Formula & Space group & Case & Theory & Remark & Result \\
\hline
reaction Ni(iPr-dad)2* → Ni(CH3CH(CH3)NCHCNCH(CH3)CH3)(iPr-dad)* + H* on Si-terminated NiSi2(111) & - & iPr-dad: 1,4-diisopropyl-1,4-diazabutadiene & rev-vdW-DF2 & - & d(C–H) at the transition state for the bond being cleaved 1.60 Å; ν$_{imag}$ of the transition state (magnitude, slab frozen) 1068 cm⁻¹; Q$_{ads}$^TS (Bader, net) -0.42 e; zero-point energy correction to the forward activation energy -0.18 eV \\
α-cristobalite SiO$_2$(101) with a single-silanol surface concentration of 4.9 × 10¹⁴ cm⁻² & - & reaction O-InMe2* + NH2 → O-InMe(CH2)* + NH3 (hydrogen abstraction by a radical; following O-H* + InMe3 → O-InMe2* + CH4; the grafted In is bonded to one O and one OH of the surface), A$_{cell}$ = 1.63 nm² & transition-state theory on RPBE//r²SCAN+rVV10 & not checked against measurements; depends by tenths of an eV on whether the radical is hydrogen-bonded; depends on whether the radical takes a hydrogen bond & log10 of the number of barrier crossings per second per free site from the gas at 1 Torr and 100 °C -0.5; log10 of the number of barrier crossings per second per free site from the gas at 1 Torr and 200 °C 0.3; log10 of the number of barrier crossings per second per free site from the gas at 1 Torr and 300 °C 0.8; log10 of the number of barrier crossings per second per free site from the gas at 1 Torr and 400 °C 1.2 \\
Li2PdGa & F-43m & - & PBEsol & not checked against measurements & electron-phonon coupling parameter 0.404; transport EPC constant λ$_{tr}$ 0.420; ω$_{ln}$ (log-averaged phonon frequency) 14.5 meV \\
Si(100)-(2×1):H with one H on each dimer atom & - & etch step (*Ge)2(*SiH)SiF + HF(g) → (*Ge)2SiF2 + *SiH2 (HF breaking the Si-Si dimer bond; Ge in place of two of the site's Si neighbours), 1.18 nm² slab cell & HSE06-D3(BJ)//r²SCAN+rVV10 & r2SCAN+rVV10 missed its lab check on barriers & ΔE‡ relative to the adsorbed state 1.56 eV; E$_{TS}$ − E$_{separated}$ reactants 1.24 eV; activation energy of the reverse reaction 2.63 eV \\